crystal; symmetry; case; measured; theory; remark; result
Cu4AuPd3; Pmm2; -3% uniaxial strain along [001]; -; DFT-PBEsol; doubtful; strain averaged over the two transverse directions 1.071 %
In2GaAs3; I-4m2; -; -; PBE0; -; theoretical band gap E_g 1.15 eV
TiSnPb2O6; P4mm; -; -; DFT-PBE; -; cell volume per atom 13.8 Å³ per atom
Cu3PTe4; I-42m; +1% biaxial strain in the (100) plane; -; DFT-PBEsol; -; theoretical band gap E_g 0.00 eV
MoW4; R-3m; +2% biaxial strain in the (0001) plane; -; rSCAN; -; DOS within ~0.2 eV of E_F 0.420 states/eV per atom
zinc-blende ZnSe; -; -; band gap = 2.58 eV (298 K, direct); HSE06@PBE; -; theoretical band gap E_g 2.52 eV
WMoSi4; C2/m; -3% biaxial strain in the (001) plane; -; PET-MAD-S 1.6 (machine-learned potential); -; cell volume per atom 12.7 Å³ per atom
VInLi4O6; Cm; +1% biaxial strain in the (001) plane, other dimensions held; -; DFT-PBEsol; -; theoretical band gap E_g 2.63 eV